SnGeTe3 (P-31m) | HSE | computed bandgap energy: 0.0 eV
Bi3Ba4SbO10 (P1) | GGA-PBEsol | computed bandgap energy: 1.9 eV
V2NiO6 (C2/m) | rMS-RPBEl | computed bandgap energy: 1.4 eV
ordered Sr0.5Ca0.5Br2 (P2/m) | HSE06+D3 | computed bandgap energy: 5.6 eV
Al2GaP3 (I-4m2) | DFT-LDA | computed bandgap energy: 1.5 eV
NaNCO (R3m), at 7.5 GPa | GW (G₀W₀@PBE) | computed bandgap energy: 7.9 eV
Na3InI2Cl4 (P-1), +2% biaxial strain in the (001) plane | r²SCAN | computed bandgap energy: 2.5 eV
ordered InAs0.25P0.75 (Pm-3m), ε = +2% along [110], all other strain components zero | LDA (VWN) | computed bandgap energy: 0.0 eV
NaK2IBr2 (Immm) | HSE | computed bandgap energy: 4.7 eV
PdP2 (C2/c), [001] axis strained uniaxially by -0.8% | GW (G₀W₀@r²SCAN) | computed bandgap energy: 0.7 eV [lab value: unstrained PdP2 (C2/c): band gap 0.65 eV]
CuBa2Si (R3m) | SCAN | computed bandgap energy: 0.0 eV
HfAgCsF6 (P312) | r²SCAN | computed bandgap energy: 3.9 eV
TiPdPtAu (I-4m2) | HSE | computed bandgap energy: 0.0 eV
HgAu2SiS3Te (Cm), (001) plane strained biaxially by +1.5% | rev-vdW-DF2 (remark: doubtful: the gap is so narrow that the bands may be crossed or inverted) | computed bandgap energy: 0.1 eV
Ir7Ti (Fm-3m), (001) plane strained biaxially by +2% | optB88-vdW | computed bandgap energy: 0.0 eV
HfAgYS4 (Imma) | r²SCAN | computed bandgap energy: 1.1 eV